Q: What does ωB97M-V//PBE0-D3(BJ) give for the gas-phase reaction MoO2Cl → MoO2 + Cl?
A: The molar enthalpy of reaction at 298 K is 442.1 kJ/mol.

Task: estimate the r2SCAN with a full core hole result for an O atom (of a hydroxyl; neighbours Zn at 2.14 Å (which has 5 O), In at 2.15 Å (6 O), In at 2.57 Å (6 O); H at 0.979 Å; 0.98 Å from the defect) at interstitial H (charge +1; as a hydroxyl; nearest metals Zn at 2.4 Å, In at 2.5 Å, In at 2.7 Å, Ga at 3.0 Å and In at 3.0 Å) in amorphous In-Ga-Zn-O (In:Ga:Zn = 3:1:2) (spectral broadening 1 eV, measured ZnO peak used as the energy calibration standard) (remark: not checked against measurements; a learned potential made the glass).
Answer: maximum cross-section σ_max of the 1st of 3 O K-edge absorption peaks 1.05 Mb, O K-edge XANES peak height (absolute cross section, 2nd of 3 peaks) 1.12 Mb and σ_peak (O K-edge XAS, peak 3 of 3) 0.35 Mb

Q: What does rev-vdW-DF2//r2SCAN+rVV10 give for tetrakis(dimethylamido)hafnium adsorbed on a full inhibitor layer of aniline (bound by aniline → aniline*; 1.8 per nm²), less one molecule per cell, on bare Pt(111) surface (lateral cell area: 1.67 nm²) (remark: not checked against measurements)?
A: The molecular adsorption energy, E(surface + molecule) − E(surface) − E(molecule) is -1.95 eV.

Task: estimate the DFT-LDA result for Nd-doped rocksalt GaN with 4.17% of the cation sites substituted (no applied stress, one SQS realization with cell contents Ga₄₆Nd₂N₄₈) (remark: the same calculation in HSE06 missed its lab check; 4f levels left out).
Answer: theoretical electronic band gap (counting any defect levels) 0.66 eV

Q: What does ωB97M-V/SMD//B3LYP-D4 give for the aqueous cleavage of the Si-H bond of SiH(SiH3)2-H (a cluster model of silicon) by OH⁻ with N(CH3)4⁺ (3 additional explicit water molecules, 1 M preassociated etchant, associative pathway) (remark: this method missed its lab check)?
A: The ΔG(separated reactants → reactant complex) at 25 °C is 24.0 kJ/mol, the G(TS1) − G(separated reactants) for Si–O formation at 25 °C is 45.4 kJ/mol, the G_rel of the 1st intermediate (adduct, T = 25 °C, referenced to separated reactants) is 29.9 kJ/mol, the Gibbs free energy of the second intermediate (bond cleaved, new group on the central atom) relative to the separated reactants at 25 °C is 52.5 kJ/mol and the product-complex free energy at 25 °C, referenced to the free reactants is -52.1 kJ/mol.

Q: What does r2SCAN+rVV10 give for one Ar atom in non-crystalline Si₄O₅N₂ (most favorable site in one cell, center to nearest glass atom 3.21 Å before insertion, shortest contact after insertion 3.22 Å for Ar–O, no thermal motion) (remark: a learned potential made the glass)?
A: The Bader effective charge of argon is 0.00 e, the maximum atomic displacement of the glass is 0.02 Å and the strain energy E_strain of the host glass is 0.00 eV.

Task: estimate the r2SCAN+rVV10 result for the etch step SOCl2(g) → Cl (on 1 Hf) + SOCl (on 1 Hf and 1 O) (SOCl2 breaking its S-Cl bond) on uncovered amorphous HfO₂ surface (lateral cell area of 1.19 nm²) (remark: not checked against measurements; one patch of a glass that a learned potential made).
Answer: E_ads before reaction (negative = bound) -1.41 eV and reaction energy relative to the separated reactants -2.88 eV

Q: What does r2SCAN+rVV10 give for the reaction N-H* + MgCp2 → N-Mg(C5H5)* + CpH (first ligand exchange) on NH₂/H-terminated AlN(101̄0), with one NH₂ per surface Al and one H per surface N (0.93 nm² slab cell) (remark: this method missed its lab check on barriers; a higher saddle may lie on the way)?
A: The ΔE‡ (from the adsorbed state) is 1.00 eV, the transition-state energy relative to the separated reactants is -0.11 eV, the Eb,rev referenced to the adsorbed products is 0.13 eV and the overall kinetic barrier for reaction and desorption (largest cumulative climb between any state and a later one) is 1.32 eV.

Task: estimate the HSE06 on r2SCAN geometries result for an In atom (neighbours O at 2.12, 2.15, 2.16, 2.20 and 2.28 Å; nearest metal Ga at 3.19 Å; 2.05 Å from the defect) at an O vacancy (charge +1; the missing O was bonded to 3 In; nearest metals In at 1.9 Å, In at 2.0 Å, In at 2.2 Å, Zn at 3.1 Å and In at 3.2 Å) in amorphous InGaZnO4 (remark: a learned potential made the glass; it may ionize in a larger cell; this form is never the stable one in HSE06).
Answer: integrated s spin density within the atom's PAW sphere 0.013 electrons, atomic p spin population (PAW sphere) 0.009 electrons and atomic d spin population ρd within the PAW radius 0.006 electrons

Task: estimate the HSE06 hybrid DFT result for Ga on C's site in C (space group Fd-3m) (in its lowest form at each charge).
Answer: Ω_rel at q = 0 10.7 Å³, biaxial strain coefficient of the formation energy, (001) plane, tensile strain positive, charge state q = 0 -553 meV/%, strain derivative of the defect formation energy for uniaxial stress along [110] (tensile strain positive), charge state 0, minimum over defect orientations -306 meV/% and strain sensitivity of the defect formation energy under [110] uniaxial tensile stress, signed maximum over orientations (q = 0) -241 meV/%

Task: estimate the optB88-vdW//rev-vdW-DF2 result for corundum divanadium trioxide (remark: not checked against measurements; open d shells are described poorly without a U).
Answer: formation free energy at 200 °C including harmonic vibrational contributions, with solid V and O₂ gas at 1 bar as reference states -2.240 eV atom⁻¹, formation free energy at 300 °C including harmonic vibrational contributions, with solid V and O₂ gas at 1 bar as reference states -2.181 eV atom⁻¹ and formation free energy at 400 °C including harmonic vibrational contributions, with solid V and O₂ gas at 1 bar as reference states -2.122 eV atom⁻¹

Task: estimate the r2SCAN+rVV10 result for a C atom (in C5H8O2; bonded to O and 2 C, and to Si of the surface) of reacted acetylacetone (enol) (inserted into a surface Si-Si bond) on Si(100)-(2×1) with every dimer capped by one NH₂ and one H, the NH₂ groups aligned on one side of the row (adsorption density 0.85 nm⁻²) (remark: other products may be lower).
Answer: d(C–O) 1.44 Å, minimum C–C bond length 1.51 Å, maximum bond distance r_max(C–C) 1.53 Å, bond length between adsorbate C and surface Si 1.94 Å and height along the surface normal, measured from the adsorbate-free slab's topmost heavy atom 0.0 Å

Task: estimate the PW6B95-D3(BJ)//ωB97X-D3(BJ) (ωB97X-V for some structures) result for a ligand-exchange intermediate for MoF₅(g) + AlCl₃(g) → MoClF₄(g) + AlCl₂F(g) (doublet, with both the old and the new bonds) (remark: not checked against measurements).
Answer: ΔH(298 K) relative to separated reactants -148.3 kJ/mol

Task: estimate the r2SCAN+rVV10 result for zinc-blende-type AlN alloyed with Zn and Zr at cation fractions of 16.7% and 16.7%, respectively (no applied stress, one SQS realization with cell contents Al₃₂Zn₈Zr₈N₄₈) (remark: not checked against measurements).
Answer: relative energy with respect to the wurtzite phase 37.0 meV per formula unit

Task: estimate the PBEsol (partly with r2SCAN force constants) + T-matrix and Boltzmann transport result for the point defect Ag_C in 3C-carborundum (N_defect = 1e20 cm^-3, charge state +3, free-carrier scattering omitted) (remark: the same calculation in r2SCAN missed its lab check on dopants that give free carriers; the defect's scattering is probably a little low; from a small supercell, whose images affect the defect strongly).
Answer: κph at 300 K for a 20 nm phonon-boundary scattering length 28.4 W/mK, κph at 300 K for a 100 nm phonon-boundary scattering length 62.7 W/mK and κph at 300 K for a 1000 nm phonon-boundary scattering length 110 W/mK

Task: estimate the transition-state theory on HSE06-D3(BJ)//r2SCAN+rVV10 result for the reaction O-H* + MoCl5 → O-MoCl4* + HCl at a full inhibitor layer of butylphosphonic acid (bound by BuPO3H2 + OH* → PC4H10O3* + H2O; 3.4 per nm²), less one molecule per cell, on a-TiO₂ with a surface OH coverage of 4.1 per nm² (1.46 nm² slab cell, gas phase at 10 Pa) (remark: not checked against measurements; from a constrained structure, not a true saddle; one patch of a glass that a learned potential made; the reference layer relaxed to a lower form; with estimated vibrations).
Answer: base-10 logarithm of the per-site net rate in s⁻¹ at 250 °C, assuming no competing reactions -7.1, base-10 logarithm of the per-site net rate in s⁻¹ at 400 °C, assuming no competing reactions -5.9 and base-10 logarithm of the per-site net rate in s⁻¹ at 550 °C, assuming no competing reactions -5.1

Task: estimate the ωB97M-V//ωB97X-D3(BJ) result for the gas-phase dissociation SnMe(NH2)3⁺ → SnMe(NH2)2 + NH2⁺ (remark: not checked against measurements).
Answer: dissociation energy at 0 K 6.04 eV

Task: estimate the rev-vdW-DF2 result for the reaction Ru(dmbd)(CO)3* + O* → Ru(dmbd)(CO)2* + CO2* on Ru(10-11) (dmbd: 2,3-dimethylbutadiene) (remark: this method puts whole depositions too far uphill).
Answer: energy change of the surface reaction, each species adsorbed on its own 0.66 eV

Q: What does binary-encounter-Bethe (BEB) theory on Hartree-Fock orbitals with an ωB97M-V threshold give for gaseous Al(acac)2 (name: bis(acetylacetonato)aluminium) (remark: not checked against measurements)?
A: The peak total electron-impact ionisation cross-section is 30.1 Å² and the E(σ_max) for electron-impact ionization is 81 eV.

Task: estimate the B3LYP-D4/C-PCM with no outer waters result for the [CrCl₂(OH)₃(H₂O)]²⁻ anion in water (octahedral structure, 2S + 1 = 4).
Answer: oxygen–hydrogen bond length for the most positive hydrogen 0.973 Å, ZPE correction 169.9 kJ/mol and CN_Cr 6

Task: estimate the r2SCAN-D4//ωB97X-D3(BJ) result for the gas-phase dissociative electron attachment e⁻ + ZnFCl → ZnCl⁻ + F (remark: not checked against measurements).
Answer: thermochemical threshold Eth(0 K) 3.07 eV

Q: What does HSE06 on r2SCAN geometries give for an O atom (bonded to 1 Ga and 3 Zn; to 1 Ga and 2 Zn without the defect; 2.58 Å from the defect) at an O vacancy (charge +2; the missing O was bonded to 1 In, 1 Ga and 2 Zn; nearest metals Zn at 1.8 Å, In at 2.3 Å, Zn at 2.5 Å, Zn at 3.0 Å and Ga at 3.1 Å) in amorphous In-Ga-Zn-O (In:Ga:Zn = 1:1:2) (remark: such values missed their lab check; a learned potential made the glass; includes a lasting rearrangement of the glass; the sign means little, as η is near 1)?
A: The ¹⁷O quadrupole coupling C_Q (eQV_zz/h) is -1.21 MHz.

Task: estimate the ωB97X-D3(BJ) result for gaseous IrH(hfac)(NH2)(CO) (hfac: hexafluoroacetylacetonate) (remark: a species has a lower, rearranged form).
Answer: dipole moment 1.32 D

Q: What does r2SCAN+rVV10//rev-vdW-DF2 give for the surface reaction CH₃CH(CH₂)O_ads → CH₃CH(CH)O_ads + H_ads on C54-type TiSi₂(131) terminated by both Si and Ti atoms (axis convention a < b < c) (remark: the same calculation in rev-vdW-DF2 missed its lab check)?
A: The activation energy from the adsorbed reactant is 0.99 eV.